DFT results

B6Co20Mn3 in No. 225 | DFT-PBEsol | transport electron phonon coupling (carriers by spin, minority): 0.62
AuMn3N in No. 221 | DFT-PBEsol | transport electron phonon coupling (carriers by spin, minority): 0.30